First-principles data

One impact of a neutral 14.3 eV Xe atom on bare Pt(111) (incident at 45° from the normal, on a line that passes 1.31 Å from Pt at the top and 1.61 Å from Pt at the top, slab at 0 K, depths below the host's highest atom, negative above it) was studied in r2SCAN molecular dynamics (remark: one trajectory, not a mean), where its distance from the impinging particle to its closest neighbor after 1.3 fs of simulation time equals 4.44 Å, its distance from the impinging particle to its closest neighbor after 16.5 fs of simulation time equals 3.85 Å, its distance from the impinging particle to its closest neighbor after 30.6 fs of simulation time equals 3.34 Å, its distance from the impinging particle to its closest neighbor after 44.7 fs of simulation time equals 2.89 Å, its distance from the impinging particle to its closest neighbor after 59 fs of simulation time equals 2.53 Å and its distance from the impinging particle to its closest neighbor after 73.9 fs of simulation time equals 2.36 Å.

Within HSE06, F-site Si (Si<sub>F</sub>) in rhombohedral YOF (remark: this charge state isn't settled) is found to have a shortest Si–O bond length, q = -1 of 1.91 Å, an off-center displacement of Si (charge state -1) of 1.74 Å, a shortest Si–Y bond length, q = -2 of 2.52 Å, an off-center displacement of Si (charge state -2) of 0.28 Å, a shortest Si–Y bond length, q = -3 of 2.52 Å and an off-center displacement of Si (charge state -3) of 1.55 Å.

Within TASK, an N vacancy near the SiO<sub>2</sub>/Si<sub>3</sub>N<sub>4</sub> interface (distance to interface 2 = 2.4 Å, in a-Si<sub>3</sub>N<sub>4</sub>, Si coordination number 3) (remark: one site in one model; shallow levels aren't counted) is found to have a stable charge state at the a-Si<sub>3</sub>N<sub>4</sub> VBM of 1 e and a stable charge state with the Fermi level at the conduction band minimum of a-Si<sub>3</sub>N<sub>4</sub> of -1 e.

decomposition of adsorbed CCHC(C)CHCCHC to adsorbed CCHC(C)CHC and adsorbed CHC on the Ru(10-11) surface was studied in optB88-vdW//rev-vdW-DF2 (remark: the same calculation in rev-vdW-DF2 missed its lab check), where its forward barrier E<sub>a</sub>,fwd, referenced to the adsorbed reactant equals 1.00 eV.

an intermediate of the gas-phase silylation Rh(C2H4)2Cp + SiH4 → Rh(C2H4)2(SiH3) + CpH (singlet, whose only reacting bonds are the old Rh-C and the new Rh-Si) was studied in ωB97M-V//ωB97X-D3(BJ) (remark: not checked against measurements), where its enthalpy at 298 K with respect to the infinitely separated reactants equals 83.4 kJ/mol.

an W atom occupying an Cu site in amorphous Cu<sub>50</sub>Ta<sub>50</sub> (averaged over the different sites) was studied in r2SCAN (remark: not checked against measurements; a learned potential made the glass; only 2 sites gave a value), where its E<sub>sub</sub> with μ_W and μ_Cu set to the bulk elements equals 0.72 eV.

an O vacancy near the interface of monoclinic HfO2(001) on amorphous SiO2 (2.2 Å into the amorphous SiO2 from interface 1, total charge 0, reaction: Si-Si + H2 → Si-H + H-Si) was studied in r2SCAN (remark: one path at one site in one model; a route with other bond changes is lower; an end point may not be fully relaxed; may include a change elsewhere in the stack; the path dips below its end; only H's modes are counted, with one too many at the saddle; not checked against measurements), where its ZPE correction to E<sub>a</sub>,fwd with ordinary hydrogen (protium) equals 0.036 eV, its zero-point energy correction to the forward activation energy, with deuterium equals 0.025 eV, its zero-point vibrational energy correction to the reverse activation barrier, ordinary hydrogen (¹H) equals -0.133 eV, its ΔZPE‡_rev (D) equals -0.094 eV, its ZPE correction to ΔE<sub>rxn</sub> with ordinary hydrogen (protium) equals 0.169 eV and its zero-point energy contribution to ΔE of reaction, with deuterium equals 0.120 eV.

Within r2SCAN, amorphous InGaZnO4 (cooled at 270 K/ps) (remark: a learned potential made the glass) is found to have a P(CN = 3) for Zn of 4 %, a P(CN = 4) for Zn of 78 %, a P(CN = 5) for Zn of 17 % and a P(CN = 6) for Zn of 2 %.

Within RPBE ΔSCF on r2SCAN+rVV10 geometries, a surface Ir atom (bonded to O and 9 Ir, and to C and Co of the adsorbate; 1.1 Å below the adsorbate-free surface's top heavy atom) beside reacted CoCp(CO)2 (split into C6H5CoO (on Ir) and CO (on Ir)) on Ir(111) with a quarter monolayer of O adsorbed at fcc hollows in a (2×2) pattern (coverage = 0.98/nm2) (remark: its lab check passed, but had no case like this; other products may be lower) is found to have an E<sub>B</sub>(Ir 4f7/2) (E<sub>F</sub> = 0, calibrated to one experimental line) of 60.96 eV and an Ir 4f7/2 CLS relative to the substrate component of 0.15 eV.

Within r2SCAN + Boltzmann transport, hcp ruthenium (10-11) surface beneath a thin melt-quenched layer of TiN (overlayer of 44 atoms/nm², averaged over 2 samples, substrate cut with a first interlayer spacing of 0.34 Å, surface cell area 105 Å²) (remark: this method missed its lab check; a learned potential made the layer; so thin a layer can crystallize, which makes the result depend on the cell) is found to have a drift-momentum loss fraction 1 − p on electron scattering (specular = 0) of 0.855, a thickness-normalized surface resistivity contribution, Δρ·t per surface, thick film, current-direction average of 7.71 μΩ cm nm, a surface-scattering contribution to the resistivity–thickness product per surface, thick-film limit, current along [1-210] of 7.60 μΩ cm nm and a surface-scattering contribution to the resistivity–thickness product per surface, thick-film limit, current along [10-1-2] of 7.82 μΩ cm nm.

An O atom (bonded to 3 In; 3.28 Å from the defect) at an O vacancy holding one H (charge +1; as H on metal; the missing O was bonded to 1 In and 2 Ga; nearest metals Ga at 1.7 Å, In at 2.0 Å, Ga at 2.8 Å, Ga at 2.9 Å and Ga at 3.3 Å) in amorphous 2:3:1 indium-gallium-zinc oxide was studied in LAK on r2SCAN geometries (remark: such values missed their lab check; a learned potential made the glass), where its ¹⁷O NMR quadrupolar coupling parameter C_Q equals 2.73 MHz.

Within ωB97M(2)//PBE0-D3(BJ), the gas-phase reaction SiF2 → SiF + F is found to have a molar enthalpy of reaction at 298 K of 642.7 kJ/mol.